{"compound": "a-InGaZnO4 (cooling rate 270 K/ps)", "system": "Ga atom (neighbours O at 1.85, 1.87 and 1.93 Å; H at 1.57 Å; nearest metal Zn at 3.00 Å; 1.57 Å from the defect) at an O vacancy holding one H (charge -1; as H on metal; the missing O was bonded to 2 In, 1 Ga and 1 Zn; nearest metals In at 1.9 Å, Ga at 1.9 Å, Zn at 2.0 Å, In at 2.7 Å and Ga at 3.6 Å)", "method": "HSE06 on r²SCAN geometries", "remark": "such values missed their lab check; a learned potential made the glass; it may ionize in a larger cell; metals trap two of the electrons, and in HSE06 such forms are almost never as stable as charge +1", "nuclear quadrupole coupling constant C_Q of ⁷¹Ga [MHz]": 22.1, "electric field gradient asymmetry parameter": 0.84}